First-principles data

AlZnIr2 (Fm-3m), (110)-oriented surface, film 12.7 angstroms in thickness by optB88-vdW => electron work function 4.96 eV
In4AuSb (R-3m), (11-20)-oriented surface, film 4.6 angstroms in thickness by r2SCAN (remark: doubtful) => electron work function 4.25 eV